DFT results

Within r²SCAN, ScMo5 (Cmmm) is found to have an abs. cross section per particle volume (small sphere in water, 400–700 nm) of 9.3 μm²/μm³ and an abs. cross section per particle volume (small sphere in water, 700–1350 nm) of 3.2 μm²/μm³. BaCu2Si2 (Cmcm) was studied in r²SCAN, where its abs. cross section per particle volume (small sphere in water, 400–700 nm) equals 20 μm²/μm³ and its abs. cross section per particle volume (small sphere in water, 700–1350 nm) equals 6.8 μm²/μm³. Mn6FeSnN2 (P4/mmm) was studied in r²SCAN, where its abs. cross section per particle volume (small sphere in water, 400–700 nm) equals 16 μm²/μm³ and its abs. cross section per particle volume (small sphere in water, 700–1350 nm) equals 6.2 μm²/μm³. ZrTiC2 (R-3m) was studied in r²SCAN, where its abs. cross section per particle volume (small sphere in water, 400–700 nm) equals 13 μm²/μm³ and its abs. cross section per particle volume (small sphere in water, 700–1350 nm) equals 6.2 μm²/μm³. Within r²SCAN, Hf2MoZn (P4/mmm) is found to have an abs. cross section per particle volume (small sphere in water, 400–700 nm) of 11 μm²/μm³ and an abs. cross section per particle volume (small sphere in water, 700–1350 nm) of 7.6 μm²/μm³. NdOs2 (P63/mmc) was studied in r²SCAN, where its abs. cross section per particle volume (small sphere in water, 400–700 nm) equals 11 μm²/μm³ and its abs. cross section per particle volume (small sphere in water, 700–1350 nm) equals 3.3 μm²/μm³. Within r²SCAN, La2Cu2AsO2Te (P4mm) is found to have an abs. cross section per particle volume (small sphere in water, 400–700 nm) of 2.7 μm²/μm³ and an abs. cross section per particle volume (small sphere in water, 700–1350 nm) of 12 μm²/μm³. HfZrNb14 (Cmmm) was studied in r²SCAN, where its abs. cross section per particle volume (small sphere in water, 400–700 nm) equals 15 μm²/μm³ and its abs. cross section per particle volume (small sphere in water, 700–1350 nm) equals 3.4 μm²/μm³. Pd6Au5Bi (Immm) was studied in r²SCAN, where its abs. cross section per particle volume (small sphere in water, 400–700 nm) equals 19 μm²/μm³ and its abs. cross section per particle volume (small sphere in water, 700–1350 nm) equals 4.3 μm²/μm³. Within r²SCAN, Ba2In4Ga3Al (P-4m2) is found to have an abs. cross section per particle volume (small sphere in water, 400–700 nm) of 11 μm²/μm³ and an abs. cross section per particle volume (small sphere in water, 700–1350 nm) of 4.8 μm²/μm³. Y2Cu2In3 (C2/m) was studied in r²SCAN, where its abs. cross section per particle volume (small sphere in water, 400–700 nm) equals 18 μm²/μm³ and its abs. cross section per particle volume (small sphere in water, 700–1350 nm) equals 4.7 μm²/μm³. Within r²SCAN, Ca2PdSi (Amm2) is found to have an abs. cross section per particle volume (small sphere in water, 400–700 nm) of 25 μm²/μm³ and an abs. cross section per particle volume (small sphere in water, 700–1350 nm) of 4.8 μm²/μm³.